crystal, space group, case, method, E_surf [J m-2]
SrSi2O5, Pmn21, (010) surface, r2SCAN+rVV10, 0.68
monoclinic BaBeS2, P21/c, (010) face, r2SCAN+rVV10, 0.47
tetragonal PbSnTe2, P4/nmm, (110) face, r2SCAN+rVV10, 0.30
cubic Ba2PdH, Fd-3m, (100) face, r2SCAN, 0.36
trigonal CuZnS2, P3m1, "(0001) face, another termination", r2SCAN, 0.23
Cd2I3, P-3m1, (10-10) surface, r2SCAN+rVV10, 0.24
rhombohedral NaZr3P4, R-3m, (0001) face, r2SCAN, 0.65
tetragonal W2B, I4/mcm, (001) face, PBE, 3.02
LaIr3B2, P6/mmm, (10-11) surface, r2SCAN+rVV10, 1.90
CsLaRu4Ge4, P4/mmm, "(001) surface, another cut", PBE, 0.43
rhombohedral NiPt2B2, R-3m, "(10-11) face, non-spin-polarized", PBE, 0.91
Nb4CuSiSb2, I4/mcm, (210) surface, r2SCAN, 1.32